Q: What does r²SCAN give for perovskite CsCdF₃?
A: The formation energy is -2.7 eV/atom.

Q: What does PET-OMAD-S (machine-learned potential) give for LaAgPbSb (P4/nmm)?
A: The elastic constant C44 is 12.37 GPa, the Poisson's ratio (Hill average) is 0.362, the longitudinal speed of sound in a polycrystal is 2.980 km/s, the transverse speed of sound in a polycrystal is 1.387 km/s and the elastic Debye temperature is 157.0 K.

Q: What does r²SCAN give for KFeF4 (Cmcm)?
A: The largest spin moment on one atom is 4.250 μB.

Q: What does PET-MAD-S 1.6 (machine-learned potential) give for Pb₂GaSbO₆ (P4/mmm)?
A: The elastic constant C44 is 84.27 GPa.